DFT results

HfTa2Fe9 (space group R-3m) by r2SCAN+SOC → orbital moment μL of Hf for spins parallel to the a axis -0.034 μ_B, orbital moment μL of Ta for spins parallel to the a axis -0.032 μ_B
Os3UCe2 (space group R-3m), 189Os Mössbauer spectrum by r2SCAN meta-GGA → Os quadrupole interaction eQV_zz 27.76 mm/s, osmium electric field gradient (Vzz) 39.0 ×10²¹ V/m², EFG asymmetry parameter η at the Os site 0.02